DFT results

formula	space group	system	functional	total spin moment m_s of the cell [μ_B]	highest spin moment of any atom [μ_B]
PaCl5	C2/c	Hf substituting for Pa, 16.7% Hf	r2SCAN+D3(BJ)-ATM	1	0.422